Computed values

first transition state in the aqueous oxidation of the Ge-Si bond of Ge(SiH3)2(OH)-SiH3 (a cluster model of SiGe) by H2O2 with HF, 3 further explicit waters, etchant at 1 mol/L, its parts already together, multistep oxidation; at this point: Si-F forms / ωB97M-V/SMD//B3LYP-D4 / WBI(Ge–Si_leaving) 0.95 / IAO net charge q(Ge) of the central atom 0.28 e / IAO partial charge of the leaving silicon atom 0.53 e
an O vacancy with added NH near the interface of amorphous Al2O3 on amorphous InGaZnO4, 0.4 Å into the amorphous Al2O3 from interface 2 / TASK (remark: one site in one model; shallow levels aren't counted; the passivant doesn't stay bonded at the defect; includes a wider rearrangement of the stack; a more oxidized form may be more stable; a charge that is stable in HSE06 wasn't tried in r2SCAN) / preferred charge state for a Fermi level at the valence band top of amorphous InGaZnO₄ 6 e
a shorted capacitor of polar (Pca21) Hf0.5Zr0.5O2 (111) between Ru(0001) electrodes, 6 cation planes thick, ordered alloy, hcp Ru strained to fit the film, abrupt single-domain model, polarization counted from cubic fluorite, with Sc in place of all the outermost cations and 1/2 O removed for each outermost cation at its top interface, polarized toward the top interface / RPBE on r²SCAN+rVV10 geometries (remark: not checked against measurements) / electron barrier shift ΔΦ_e at the upper interface (nonstoichiometric minus stoichiometric) 0.12 eV
wurtzite AlN in P63mc, Li on Al's site, charge -1, spin 1/2, about C3v symmetry, nucleus: N with 3 Al at 1.89 Å and 1 Li at 2.37 Å, with the most spin / r²SCAN on HSE06 geometries / ¹⁴N nuclear quadrupole coupling constant 4.83 MHz / local spin population from Voronoi analysis 0.675 electrons
amorphous Al₂O₃ surface with OH at an areal density of 7.2 nm⁻², O atom (bonded to C, and to Al of the surface; accepting an H bond from O) of intact adsorbed 2,2,6,6-tetramethyl-3,5-heptanedione (enol), areal coverage of 0.45 per square nanometer / r²SCAN on r²SCAN+rVV10 geometries (remark: one small patch, and a learned potential made the glass; the surface is metastable, as it has a lower form) / Bader charge on O in the ground state -1.32 e / Bader atomic charge q(O) in the core-hole final state, hole charge counted -0.79 e / Bader electrons gained by the adsorbate upon core-hole creation (overestimates the charge transfer) 0.11
β-ZrF₄(1̄11) slab, ligand transfer F* + SOCl2 → Cl* + SOFCl, which hands Cl to a top Zr atom (originally bonded to 6 F), periodic surface cell, 1.80 nm² in area / r²SCAN+rVV10 / chlorine-zirconium distance in the transition-state geometry, for the bond that forms 2.46 Å / sulfur-fluorine distance in the transition-state geometry, for the bond that forms 2.00 Å / S-Cl separation at the saddle point (bond broken in the reaction) 3.05 Å / lower-bound estimate of the imaginary harmonic frequency at the transition state 19 cm-1
clean GaAs(001)-c(4×4)α surface, reaction GaCl3(g) → GaCl2* + Cl* (dissociative adsorption; GaCl2 goes to the As atom and Cl to the Ga atom) at the two atoms of one dimer (bare Ga and bare As), dimer located midway along its block, lateral cell area 1.28 nm² / RPBE//r²SCAN+rVV10 (remark: r2SCAN+rVV10 missed its lab check on barriers) / activation energy with respect to the adsorbed reactant 0.32 eV / energy of the transition state above the separated reactants -0.01 eV / activation energy for the back reaction 0.11 eV
W in Im-3m, Y on W's site / optB86b-vdW on r²SCAN geometries (remark: not checked against measurements) / heat of solution of Y from bulk yttrium 1.78 eV
amorphous In-Zn oxide (In:Zn = 2:1), O atom (neighbours In at 2.16 Å (which has 4 O), In at 2.18 Å (5 O), In at 2.21 Å (6 O), In at 2.21 Å (6 O); 2.53 Å from the defect) at an O vacancy holding one H (charge -1; as H on metal; the missing O was bonded to 3 In; nearest metals In at 1.7 Å, In at 2.3 Å, In at 2.5 Å, In at 3.0 Å and In at 3.0 Å) / HSE06 ΔSCF on r²SCAN geometries (remark: not checked against measurements; a learned potential made the glass; the structure isn't a minimum in HSE06; it may ionize in a larger cell; metals trap two of the electrons, and in HSE06 such forms are almost never as stable as charge +1; without the cell's charged background, about 0.2 eV higher per unit of positive charge) / O 1s core-level shift (CLS) from the mean O binding energy in the pristine film 0.12 eV
amorphous indium gallium zinc oxide with an atomic ratio of In:Ga:Zn = 3:1:1, Ga atom (bonded to 5 O at 1.86 to 2.01 Å), melt-quench model no. 7, without defects / r2SCAN (remark: such values missed their lab check; a learned potential made the glass) / quadrupole interaction constant C_Q of the ⁷¹Ga nucleus -9.6 MHz / electric-field-gradient (EFG) asymmetry η 0.41
HfZrO₄ (HZO) in Pc, monoclinic, Fe substituting for Hf, spin state with total moment 6 μB for defect charge 0 and 5 μB for defect charge -1 / HISS (remark: the same atoms are lower as another defect; the spin is unsure; the host also self-traps holes; such barriers missed their lab check, and real ones can be far lower) / classical activation energy for hole capture at charge -1, from the CC diagram 0.00 eV / Marcus barrier height for hole trapping at the defect with charge -1 0.00 eV
Si dangling bond back-bonded to three Si atoms near the HfSiO₄/Si(001) interface, 0.6 Å into the Si from interface 1, the upper (001) face of Si against HfSiO4, total charge -1, reaction: Si-H + H in a bond of the channel → bare Si + H2 / HSE06 (remark: one path at one site in one model; the bonds that change differ from those named; an end point may not be fully relaxed; this method missed its lab check) / E_TS − E_IS 0.92 eV / barrier height for the reverse reaction 0.91 eV / energy of the final state relative to the initial state 0.02 eV